First-principles data

Within RPBE ΔSCF on r2SCAN+rVV10 geometries, a C atom (bonded to 3 H and C; one of 4 alike) of intact adsorbed SiH3(NiPr2) on bare Mo(110) (coverage 0.89 per nm²) (remark: its lab check passed, but had no case like this; at best metastable, as a reacted form is lower) is found to have a core-level C 1s binding energy (from the Fermi level, calibrated to one measured line) of 285.01 eV.
Within RPBE ΔSCF on r2SCAN+rVV10 geometries, a C atom (in C12H10Mo; bonded to H and 2 C, and to 2 Ru of the surface) of reacted Mo(C6H6)2 (split into C12H10Mo (on Ru) and 2 × H (on Ru)) on bare Ru(0001) (coverage 0.99 per nm²) (remark: its lab check passed, but had no case like this; other products may be lower) is found to have a core-level C 1s binding energy (from the Fermi level, calibrated to one measured line) of 284.75 eV.
Within r2SCAN ΔSCF on r2SCAN+rVV10 geometries, a surface C atom (bonded to 3 H and Si; 1.9 Å below the surface's top heavy atom; one of 2 alike) of (101) face of alpha-cristobalite SiO$_{2}$ with 2.4 O-bound trimethylsilyl groups and 2.4 OH groups per square nanometre (remark: its lab check passed, but had no case like this; one of several forms of this termination) is found to have a core-level C 1s binding energy (from the vacuum level, calibrated to one measured line) of 288.60 eV.
A C atom (in C4F5; bonded to 2 F and C; 2.6 Å above the adsorbate-free surface's top heavy atom) of reacted hexafluorobutadiene (split into C4F5 (on Si) and F (on Si)) on H/Si(100)-(2×1) (1 ML, one H per dimer atom) (areal coverage of 0.85 per square nanometer) was studied in HSE06 ΔSCF on r2SCAN+rVV10 geometries (remark: its lab check passed, but had no case like this; other products may be lower; less sure, as electrons probably drifted into a level that the hole pulls down), where its core-level C 1s binding energy (from the vacuum level of the adsorbate-free surface, calibrated to one measured line) equals 293.87 eV.
A C atom (bonded to 3 H and O) of intact adsorbed MeOH on bare, unpassivated (001) surface of the monoclinic polymorph of HfO$_{2}$ (areal coverage of 0.95 per square nanometer) was studied in r2SCAN ΔSCF on r2SCAN+rVV10 geometries (remark: its lab check passed, but had no case like this; the surface is metastable, as it has a lower form; at best metastable, as a reacted form is lower), where its core-level C 1s binding energy (from the vacuum level of the adsorbate-free surface, calibrated to one measured line) equals 292.52 eV.